r²SCAN, against HSE06's band edges run on zinc silicate-IV, Li at the Zn position (LiZn) finished: defect acceptor level above the valence band edge = 1.45 eV
r²SCAN+rVV10, against HSE06's band edges run on In7Te10 [R32], Li at the In position (LiIn) finished: defect acceptor level above the valence band edge = 0.93 eV, deepest defect transition level, from the nearer of the VBM and CBM = 0.79 eV
r²SCAN, against HSE06's band edges run on CuZn2AlTe4 [I-42m], Mn on Al's site finished: defect acceptor level above the valence band edge = 0.17 eV, deepest defect transition level, from the nearer of the VBM and CBM = 0.17 eV
r²SCAN, against HSE06's band edges run on zinc-blende cadmium telluride, O in an interstitial position (O_i) finished: defect acceptor level above the valence band edge = 1.20 eV, deepest defect transition level, from the nearer of the VBM and CBM = 0.31 eV
r²SCAN, against HSE06's band edges run on SnS2 [Fd-3m], interstitial H finished: defect acceptor level above the valence band edge = 2.06 eV, formation energy of H_i⁺ at the VBM = -0.53 eV
r²SCAN, against HSE06's band edges run on ZnBeS2 [R3m], O on S's site finished: defect acceptor level above the valence band edge = 3.64 eV, deepest defect transition level, from the nearer of the VBM and CBM = 0.26 eV
a hydrogen-like model (on r²SCAN+rVV10's band mass) run on Bi2Sr4O [I4mm], N at the O position (NO) (remark: a hydrogen-like estimate) finished: defect acceptor level above the valence band edge = 0.01 eV, deepest defect transition level, from the nearer of the VBM and CBM = 0.01 eV
r²SCAN+rVV10, against HSE06's band edges run on ordered CdSe0.75S0.25 [Pmn21], As at the Se position (AsSe) finished: defect acceptor level above the valence band edge = 0.78 eV, deepest defect transition level, from the nearer of the VBM and CBM = 0.78 eV, defect PL peak position = 0.59 eV, classical carrier capture barrier ΔEb = 0.25 eV
r²SCAN+rVV10, against HSE06's band edges run on ordered CdSn0.5Si0.5As2 [I-4], Cr at the Sn position (CrSn) finished: defect acceptor level above the valence band edge = 0.71 eV, deepest defect transition level, from the nearer of the VBM and CBM = 0.21 eV
r²SCAN, against HSE06's band edges run on ZnSb2 [P43212], Sn at the Sb position (SnSb) finished: defect acceptor level above the valence band edge = 0.47 eV, deepest defect transition level, from the nearer of the VBM and CBM = 0.47 eV
r²SCAN, against HSE06's band edges run on zinc orthotitanate [Imma], P in an interstitial position (P_i) finished: defect acceptor level above the valence band edge = 2.95 eV
a hydrogen-like model (on r²SCAN's band mass) run on ZnCu2SiTe2Se2 [C2], Sc at the Si position (ScSi) (remark: a hydrogen-like estimate) finished: defect acceptor level above the valence band edge = 0.05 eV, deepest defect transition level, from the nearer of the VBM and CBM = 0.05 eV
r²SCAN, against HSE06's band edges run on ordered Ga0.875Al0.125P [F-43m], Fe at the Al position (FeAl) finished: defect acceptor level above the valence band edge = 1.03 eV, deepest defect transition level, from the nearer of the VBM and CBM = 1.03 eV
a hydrogen-like model (on r²SCAN's band mass) run on ordered BeGeAs1.5P0.5 [C2], Cd at the Ge position (CdGe) (remark: a hydrogen-like estimate) finished: defect acceptor level above the valence band edge = 0.04 eV, deepest defect transition level, from the nearer of the VBM and CBM = 0.14 eV
r²SCAN, against HSE06's band edges run on wurtzite indium arsenide, Ni at the In position (NiIn) finished: defect acceptor level above the valence band edge = 0.33 eV, deepest defect transition level, from the nearer of the VBM and CBM = 0.06 eV
a hydrogen-like model (on r²SCAN+rVV10's band mass) run on orthorhombic antiperovskite Sr3SiO, vacancy on the Sr sublattice (VSr) (remark: a hydrogen-like estimate) finished: defect acceptor level above the valence band edge = 0.01 eV, deepest defect transition level, from the nearer of the VBM and CBM = 0.02 eV